Q: What does r²SCAN+U give for B2Ba2FeO6 (space group P-1)?
A: The u_rms(B) along a at 298 K is 0.078 Å, the rms displacement of B along the b axis at 298 K is 0.081 Å, the √⟨u_c²⟩ of B at 298 K is 0.091 Å, the u_rms(O) along a at 298 K is 0.085 Å, the rms displacement of O along the b axis at 298 K is 0.088 Å and the √⟨u_c²⟩ of O at 298 K is 0.125 Å.